Task: estimate the WC result for LiCu3TiTe4 (P-43m) (+4.5% biaxial strain in the (111) plane, other dimensions held).
Answer: calculated smallest direct gap 1.329 eV

Task: estimate the r2SCAN result for tantalum monohydride (Cccm).
Answer: volume 10.2 Å³/atom

Q: What does PET-OMat-S (machine-learned potential) give for Sn2Ge3SiN8 (R3m) (-0.75% uniaxial strain along [0001])?
A: The volume is 11.0 Å³/atom.

Q: What does HISS give for Pd5AgS (P4/mmm)?
A: The lowest optical phonon at the zone centre (negative if imaginary) is 63.72 cm⁻¹.

Q: What does r2SCAN give for BaSrAl3GaO8 (P3)?
A: The volume is 13.8 Å³/atom.

Task: estimate the LDA result for As2SSe2 (R-3m) (remark: doubtful: it includes the strain energy of another functional's geometry).
Answer: energy of formation -0.16 eV/atom

Q: What does PET-OMat-S (machine-learned potential) give for CoYH6 (R-3m)?
A: The bulk modulus is 81 GPa.

Q: What does HSE06 give for SrPtP (P-6m2)?
A: The lowest optical phonon at the zone centre (negative if imaginary) is 107.2 cm⁻¹.